MnPd4 (space group P-1), +0.5% uniaxial strain along [010] / LDA / magnetic moment per atom 0.0 Bohr magnetons per atom